Computed values

- MnFeSe2 (P-4m2), -1.2% biaxial strain in the (001) plane: DFT (LDA) (remark: doubtful) strain energy Es 3.146 meV/atom, mean biaxial stress (tension positive) -2.389 GPa